First-principles data

* O vacancy complexed with 2 F near the Al2O3/As-terminated In0.5Ga0.5As(001) heterointerface, 1.0 Å into the amorphous Al2O3 from interface 1, the upper As-terminated (001) face of In0.5Ga0.5As against Al2O3: HISS (remark: one site in one model; shallow levels aren't counted) charge state with the lowest formation energy at every Fermi level in the In0.5Ga0.5As gap 0.00 e